Calculated properties

A Ga atom (neighbours O at 1.87 and 1.87 Å; H at 1.68 Å; nearest metal Ga at 2.93 Å; 1.6 Å from the defect) with the most spin in its sphere at an O vacancy holding one H (charge 0; as H on metal; the missing O was bonded to 3 Ga; nearest metals Ga at 1.6 Å, Ga at 1.8 Å, Ga at 2.3 Å, Ga at 3.4 Å and Ga at 3.5 Å) in a-Ga-Zn-O (cation ratio Ga:Zn = 5:1) was studied in HSE06 on r2SCAN geometries (remark: not checked against measurements; a learned potential made the glass; this method's Ga and In couplings were 30 to 70% too small in two measured radicals; the isotropic part lacks core polarization; this form is never the stable one in HSE06), where its isotropic average Tr(A)/3 of the ⁶⁹Ga hyperfine tensor equals 4062 MHz, its ⁶⁹Ga hyperfine tensor eigenvalue closest to zero equals 3974 MHz, its ⁶⁹Ga hyperfine principal value (intermediate in magnitude) equals 3980 MHz and its largest-magnitude ⁶⁹Ga A-tensor principal component equals 4232 MHz.
Within LAK on r2SCAN geometries, a Ga atom (neighbours O at 1.88, 1.90, 1.92 and 2.29 Å; nearest metal Ga at 2.63 Å; 2.8 Å from the defect) with the most spin in its sphere at an O vacancy holding one H (charge 0; as H on metal; the missing O was bonded to 3 Ga; nearest metals Ga at 1.7 Å, Ga at 1.9 Å, Ga at 2.1 Å, Ga at 2.8 Å and Ga at 3.1 Å) in amorphous Ga2O3 (a-Ga2O3) (remark: not checked against measurements; a learned potential made the glass; the isotropic part lacks core polarization; this form is never the stable one in HSE06) is found to have an isotropic average Tr(A)/3 of the ⁶⁹Ga hyperfine tensor of 2517 MHz, a ⁶⁹Ga hyperfine tensor eigenvalue closest to zero of 2458 MHz, a ⁶⁹Ga hyperfine principal value (intermediate in magnitude) of 2463 MHz and a largest-magnitude ⁶⁹Ga A-tensor principal component of 2630 MHz.
A Ga atom (neighbours O at 1.80, 1.82, 1.84 and 1.93 Å; nearest metal In at 2.98 Å; 2.61 Å from the defect) at interstitial H (charge 0; as H on metal; nearest metals Zn at 1.8 Å, Ga at 2.1 Å, Ga at 2.4 Å, Ga at 2.6 Å and Ga at 3.3 Å) in a-InGaZnO4 (cooling rate 3 K/ps) was studied in HSE06 on r2SCAN geometries (remark: a learned potential made the glass; the structure isn't a minimum in HSE06; this method's Ga and In couplings were 30 to 70% too small in two measured radicals; the isotropic part lacks core polarization; this form is never the stable one in HSE06), where its isotropic average Tr(A)/3 of the ⁶⁹Ga hyperfine tensor equals -22.8 MHz, its ⁶⁹Ga hyperfine tensor eigenvalue closest to zero equals -22.1 MHz, its ⁶⁹Ga hyperfine principal value (intermediate in magnitude) equals -22.8 MHz and its largest-magnitude ⁶⁹Ga A-tensor principal component equals -23.5 MHz.